crystal & symmetry & system & method & remark & result \\
\hline
Sc3In2AlN6 & C2/m & - & PET-OMAD-S (machine-learned potential) & - & Hill shear modulus 113.6 GPa; Hill-averaged Young's modulus 286.2 GPa \\
PbFCl-type SrFBr (100) & - & film 6.3 angstroms in thickness & revPBE & - & conduction band minimum below the vacuum level 1.5 eV \\
W$_2$MoS$_5$Se & - & neutral $\mathrm{S_{W}}$ (next to 5 S and 1 Se) in a sheet, supercell of 27 atoms & r²SCAN+D3(BJ) & doubtful & conduction band minimum below the vacuum level 4.9 eV \\
ScInO$_3$ (0001) & R$\bar{3}$, No. 148 & film 9.5 angstroms in thickness & LDA & - & mean nearest-neighbour distance 2.038 angstrom; geometric slab thickness excluding atomic radii 7.188 angstrom; shortest interatomic contact 1.969 angstrom \\
SnSb$_2$Te$_4$ & - & $\mathrm{Ga_{Sn}}$ in a sheet, 1/4 substitution & r2SCAN & - & theoretical widest band gap in the vicinity of the Fermi level 0.671 eV; theoretical HOMO-LUMO energy gap ΔE$_{HL}$ 0.000 eV \\
InGa$_3$P$_2$Sb$_2$ & Fmm2, No. 42 & - & PBEsol & - & E$_f$ -0.2 eV per atom \\
Sn$_2$GeSi & - & (010) film, approximately 8 Å thick, indexed in the unit cell of the ordered structure & r2SCAN & - & work function Φ 4.4 eV \\
SrAl$_2$Si$_2$ (11$\bar{2}$0) & P$\bar{3}$m1, No. 164 & film 12.5 angstroms in thickness & PBE+D3 & - & conduction band minimum below the vacuum level 3.4 eV \\